Simulation summary

When Sn2GeZnO4 (Pm, No. 6) is calculated with DFT-LDA (remark: doubtful: it includes the strain energy of another functional's geometry), the formation energy referenced to the Pmm2 phases of Sn3ZnO4 and Ge3ZnO4 is 5.080 meV per atom.